First-principles data

Q: What does LDA give for ZrS2 (zirconium disulphide) (P4_2/nmc, tetragonal)?
A: The density is 4.386 g/cm³, the mean distance to the nearest neighbour is 2.524 Å, the lattice constant a is 4.340 Å, the lattice constant c is 6.246 Å and the mean distance from the S site to its 2 nearest neighbours is 2.524 Å.
Experiment gives ZrS2 (hexagonal, P-3m1) a density of 3.87 g/cm³.

Task: estimate the r2SCAN result for SnGe2S3 (P4/mmm).
Answer: density 4.661 g/cm³, mean distance to the nearest neighbour 2.690 Å, lattice constant a 3.921 Å, lattice constant c 16.69 Å and mean distance from the S site to its 6 nearest neighbours 2.776 Å

Task: estimate the PBEsol result for In3Li5O4 (Cm, monoclinic).
Answer: density 4.408 g/cm³, mean distance to the nearest neighbour 1.891 Å, lattice constant a 6.220 Å, lattice constant b 6.409 Å, lattice constant c 8.376 Å and β of the conventional cell 91.01 °

Q: What does PBEsol give for VWO5 (I4mm, tetragonal)?
A: The density is 4.526 g/cm³, the mean distance to the nearest neighbour is 1.813 Å, the lattice constant a is 5.088 Å, the lattice constant c is 8.923 Å and the mean distance from the V site to its 5 nearest neighbours is 1.817 Å.

Task: estimate the PBEsol result for Ti2Pb3C3Sn2 (P3m1).
Answer: density 8.073 g/cm³, mean distance to the nearest neighbour 2.324 Å, lattice constant a 3.488 Å, lattice constant c 19.35 Å and mean distance from the Pb site to its first shell of neighbours 2.240 Å

Task: estimate the PBEsol result for TiTaRe2 (Pmmm, orthorhombic).
Answer: density 16.30 g/cm³, mean distance to the nearest neighbour 2.680 Å, lattice constant a 3.124 Å, lattice constant b 4.355 Å, lattice constant c 4.502 Å and mean distance from the Re site to its 8 nearest neighbours 2.710 Å

Q: What does PBEsol give for β-nickel monoaluminide?
A: The density is 6.062 g/cm³, the mean distance to the nearest neighbour is 2.479 Å, the lattice constant a is 2.863 Å and the mean distance from the Ni site to its 12 nearest neighbours is 2.607 Å.
Experimentally, it has a density of 5.9 g/cm³ (B2) and a = 2.881 Å (B2).

Task: estimate the PBEsol result for AuLi3Se2 (Cmme, orthorhombic).
Answer: density 4.207 g/cm³, mean distance to the nearest neighbour 2.379 Å, lattice constant a 7.660 Å, lattice constant b 8.148 Å, lattice constant c 9.505 Å and mean distance from the Au site to its 2 nearest neighbours 2.419 Å

Q: What does PBEsol give for Cu4BN2Cl (P4/mmm, tetragonal)?
A: The density is 5.764 g/cm³, the mean distance to the nearest neighbour is 1.864 Å, the lattice constant a is 3.926 Å, the lattice constant c is 6.140 Å and the mean distance from the Cu site to its 2 nearest neighbours is 2.011 Å.

Task: estimate the PBE+D3(BJ) result for AlBP2 (P-6m2, hexagonal).
Answer: density 2.853 g/cm³, mean distance to the nearest neighbour 2.116 Å, lattice constant a 3.259 Å, lattice constant c 25.25 Å and mean distance from the P site to its 3 nearest neighbours 2.164 Å

Task: estimate the rev-vdW-DF2 result for WReSe2Te2 (P-6m2, hexagonal).
Answer: density 9.334 g/cm³, mean distance to the nearest neighbour 2.631 Å, lattice constant a 3.483 Å, lattice constant c 13.26 Å and mean distance from the Re site to its 6 nearest neighbours 2.533 Å

Task: estimate the PBEsol result for GdFe2Si2 (I4/mmm, tetragonal).
Answer: density 7.369 g/cm³, mean distance to the nearest neighbour 2.410 Å, lattice constant a 3.933 Å, lattice constant c 9.473 Å and mean distance from the Fe site to its 4 nearest neighbours 2.248 Å

Task: estimate the PBEsol result for MgCdGa4O8 (F-43m) (-2% uniaxial strain along [110]).
Answer: density 5.900 g/cm³, mean distance to the nearest neighbour 2.000 Å, shortest distance from Cd to its first shell of neighbours 2.099 Å, longest distance from Cd to its first shell of neighbours 2.099 Å and mean transverse strain 0.651 %

Q: What does PBE give for SnCO4 (C2, monoclinic)?
A: The density is 3.978 g/cm³, the mean distance to the nearest neighbour is 1.534 Å, the lattice constant a is 4.735 Å, the lattice constant b is 8.292 Å, the lattice constant c is 8.290 Å and the β of the conventional cell is 92.74 °.

Q: What does PBEsol give for NbSe2 (I41/a)?
A: The density is 6.082 g/cm³, the mean distance to the nearest neighbour is 2.483 Å, the lattice constant a is 12.41 Å, the lattice constant c is 7.120 Å and the mean distance from the Se site to its 3 nearest neighbours is 2.574 Å.
Experimentally, NbSe2 (P63/mmc) has a density of 6.3 g/cm³.

Q: What does rev-vdW-DF2 give for 4H-carborundum?
A: The density is 3.187 g/cm³, the mean distance to the nearest neighbour is 1.891 Å, the lattice constant a is 3.089 Å, the lattice constant c is 10.12 Å and the shortest distance from Si to another atom is 1.890 Å.
When it is measured, the density is 3.2 g/cm³ (4-layer polytype, ceramic, sintered, mixed 4H/6H, powder with 1.69 wt% O) and a = 3.081, c = 10.085 Å (4H).